Simulation summary

compound, symmetry, system, method, remark, γ_surf [J m⁻²], lab value
Y6PdBi2, P-62m, "(10-10) surface, 14.5 Å film", GGA-PBEsol, -, 0.96, -
PbO2, C2/m, "(100) surface, 7.8 Å film", TM, doubtful: it includes the strain energy of another functional's geometry, 0.78, -
Sr₂Cu(101), I4/mmm, 11.0 Å film, GGA-PBEsol, -, 0.56, -
LaPdZnGa₂(100), I4̄m2, 6.5 Å film, GGA-PBEsol, -, 1.27, -
Zr₅Zn₄Ga(110), P4/mmm, 8.7 Å film, r2SCAN meta-GGA, doubtful: it includes the strain energy of another functional's geometry, 1.62, -
BaCu₄P₂(110), C2/m, 11.4 Å film, HSEsol+SOC, doubtful: it includes the strain energy of another functional's geometry, 0.91, -
NaGeP, P63mc, "(11-20) surface, 3.6 Å film", PET-OMAD-S (machine-learned potential), -, 0.59, -
Rh₅Cu(110), C2/m, 6.8 Å film, PET-OMAD-S (machine-learned potential), -, 2.60, -
Al₂O₃(010), P2₁/c, 6.0 Å film, rigid-ion Morse (force field), -, 1.93, Al2O3 (phase not stated): mean surface energy = 0.905 J/m² (face)
LaIr₂In₂(100), I4/mmm, 6.4 Å film, HSEsol+SOC, doubtful: it includes the strain energy of another functional's geometry, 1.34, -
Al₃BN₂P₂(112̄0), P3m1, 4.9 Å film, vdW-DF-cx, doubtful: it includes the strain energy of another functional's geometry, 1.22, -
ScIn₃GaN₅(100), Imm2, 3.4 Å film, HSE06 hybrid DFT, doubtful: it includes the strain energy of another functional's geometry, 1.03, -